Simulation summary

With WC, we obtain for Ba₂FeTaO₆ (barium iron tantalum oxide) (No. 123) (remark: doubtful) a formation energy of -2.65 eV per atom.

Calculations on LiCuZr₄Sb₆ (lithium copper zirconium antimonide) (No. 121) with LDA yield a formation energy of -0.54 eV per atom.

Calculations on Cs₂SnClI₅ (No. 107) with PBEsol yield a formation energy of -1.22 eV per atom.

With PBE, we obtain for AlGa₅P₆ (aluminum gallium phosphide) (No. 157) a formation energy of -0.46 eV per atom.

Calculations on ZrSe₂ (zirconium selenide) (No. 29) with PBEsol yield a formation energy of -1.24 eV per atom.

Calculations on TiMoTe₄ (titanium molybdenum telluride) (No. 12) with LDA (remark: doubtful: it includes the strain energy of another functional's geometry) yield a formation energy of -0.37 eV per atom.

Calculations on Ga2Al2SbAs3 (Pm) with PBE yield a formation energy of -0.33 eV per atom.

Calculations on TiPdSi₂ (titanium palladium silicide) (No. 31) with PET-MAD-S 1.6 (machine-learned potential) yield a formation energy of -0.51 eV per atom.

Calculations on SnW3O8 (Immm) with r²SCAN yield a formation energy of -1.88 eV per atom.

With SCAN, we obtain for Zr₅Al₂C₃ (zirconium aluminum carbide) (No. 166) (remark: doubtful: it includes the strain energy of another functional's geometry) a formation energy of -0.85 eV per atom.

Calculations on C11b WSi₂ with LDA (remark: doubtful: it includes the strain energy of another functional's geometry) yield a formation energy of -0.43 eV per atom. As measured, WSi2 (I4/mmm) has a formation enthalpy of -22.2 kcal/mol (298 K, listed as formation energy).

With PBE, we obtain for Hf₄Se₃Te₅ (No. 156) (remark: doubtful: it includes the strain energy of another functional's geometry) a formation energy of -0.99 eV per atom.

Calculations on BaPSe₃ (No. 14) with MACE-MPA-0+D3(BJ) (machine-learned potential) yield a formation energy of -1.06 eV per atom.

With r²SCAN, we obtain for LiInO2 (I41/amd) (remark: doubtful: it includes the strain energy of another functional's geometry) a formation energy of -1.98 eV per atom.

With revPBE, we obtain for ZnCd3O4 (P-43m) a formation energy of -0.99 eV per atom.

Calculations on Ga₂AlAs₂Sb (No. 119) with PBE+D3(BJ) (remark: doubtful: it includes the strain energy of another functional's geometry) yield a formation energy of -0.24 eV per atom.

With WC, we obtain for Mg₂Cd₂HgTe₅ (magnesium cadmium mercury telluride) (No. 5) (remark: doubtful: it includes the strain energy of another functional's geometry) a formation energy of -0.49 eV per atom.

Calculations on MnPd2Li (Fm-3m) with PW91 (remark: doubtful: it includes the strain energy of another functional's geometry) yield a formation energy of -0.32 eV per atom.

Calculations on K2WBr2Cl4 (I4/mmm) with SevenNet-l3i5 (machine-learned potential) yield a formation energy of -1.31 eV per atom.

Calculations on Mg3As2P4 (P-43m) with WC yield a formation energy of -0.07 eV per atom.

With rev-vdW-DF2, we obtain for GeC₄Si₃ (No. 156) a formation energy of 0.06 eV per atom.

With rSCAN, we obtain for SrCaHfRuO₆ (No. 82) (remark: doubtful: it includes the strain energy of another functional's geometry) a formation energy of -2.89 eV per atom.

Calculations on LaMnAs (P4/nmm) with SevenNet-0 (machine-learned potential) yield a formation energy of -0.73 eV per atom.

Calculations on a 2D sheet of BiInSb₂Te₆ (No. 8) (1 layer) with PET-OMAD-S (machine-learned potential) (remark: doubtful: it includes the strain energy of another functional's geometry) yield a formation energy of -0.16 eV per atom.